DFT results

HSE06 run on indium-doped Hf0.5Zr0.5O2 in the polar Pca2_1 phase, In on 18.8% of cation sites with compensating V_O on 4.69% of O sites, stress-free, one quasi-random Hf13Zr13In6O61 cell (remark: the polar phase is strongly distorted; a more distorted form of the stress-free polar phase is lower) finished: orientationally averaged static dielectric constant, clamped cell = 25.7, static dielectric constant along the long a axis at fixed strain = 22.5, strain-clamped static dielectric constant εbb = 26.1, static dielectric constant parallel to the polarization axis c at constant strain = 28.3